BeCdHgSe3 (space group Cm) by HSE06 => computed band gap 1.44 eV
delafossite AlCuO2 (space group R-3m) by HSE06 => computed band gap 3.49 eV
Hf3TaV2 (space group P4mm) by rVV10 => computed band gap 0.00 eV
scandium indium aluminum oxide (ScInAl2O6) (space group P-3m1), under 8 GPa pressure by DD-RSH-CAM => computed band gap 6.41 eV
AuYSrSTe2 (space group Cmcm) by HSE06 => computed band gap 1.43 eV
cesium lithium bismuth bromide (CsLi2BiBr6) (space group R-3), -0.5% biaxial strain parallel to (10-10) by HSE03 => computed band gap 4.03 eV
Mg4TeSe3 (space group Pm-3m) by HSE06 => computed band gap 2.00 eV
La2SnSi3Sb2 (space group Fmmm) by HSE06 => computed band gap 0.00 eV
Te4Sb3AsBr4 (space group Cm) by DSH => computed band gap 1.17 eV
Y2AgGa intermetallic (space group P4/mmm) by r2SCAN => computed band gap 0.00 eV
chalcopyrite SnZnP2 (space group I-42d), -1.5% uniaxial strain parallel to [110] by HISS+SOC => computed band gap 2.01 eV; vs measured: unstrained SnZnP2 (I-42d): band gap = 1.66 eV (298 K, direct)
InGaPSb (space group Pmm2), +2% biaxial strain in the (100) plane by HSE06 => computed band gap 0.00 eV
Hf2CrMn2Fe (space group C2/m) by r2SCAN (remark: doubtful) => computed band gap 0.00 eV
CdMg3SSeTe2 (space group Cm), under 4 GPa pressure by HSEsol => computed band gap 2.42 eV
CdGeBr6 (space group R-3), on the lattice of CdSiBr6 by PBEsol => computed band gap 0.56 eV
CaB2Te4 (space group Cccm) by r2SCAN+rVV10 => computed band gap 0.16 eV
GaAl2InAs2Sb2 (space group Pm) by LDA => computed band gap 0.00 eV
MgZnSn2As4 (space group I-4) by evGW0@r2SCAN => computed band gap 1.04 eV
Ca4LiP3N6 (space group Im-3m), in the LiCa4B3N6 lattice by SCAN => computed band gap 0.00 eV
PtPdMg2Sr2Si4 (space group C222), +2.25% biaxial (100) strain at constant perpendicular cell length by r2SCAN => computed band gap 0.00 eV
scandium gold sulfide (ScAuS2) (space group R3m) by r2SCAN => computed band gap 0.87 eV
double perovskite NbScBa2O6 by HISS => computed band gap 4.98 eV
ScSr2SbO6 (space group R-3) by HSE06 => computed band gap 5.83 eV
In7N3Sb4 (space group R3), under 6 GPa pressure by HISS+SOC (remark: doubtful) => computed band gap 0.55 eV
MgY2Rh2 intermetallic (space group Immm) by HSE06 => computed band gap 0.00 eV
RuAg intermetallic (space group Pmma) by HSE06 => computed band gap 0.00 eV
Sc2B2AlN5 (space group R3m) by optB88-vdW => computed band gap 0.35 eV
Mo3Rh2Co intermetallic (space group P-6m2) by PBEsol+DMFT => computed band gap 0.00 eV
calcium selenide (CaSe3) (space group Pc) by HSE06 => computed band gap 1.19 eV
InAl2NAs2 (space group P3m1) by HISS => computed band gap 0.31 eV
3R-WS2, under +1.5% shear between [1-100] and [11-20] by HSE06+D3(BJ) => computed band gap 1.59 eV; vs measured: unstrained WS2 (3R, R3m): optical gap = 2.07 eV
Al3PSb2 (space group P3m1) by OFR2 => computed band gap 0.53 eV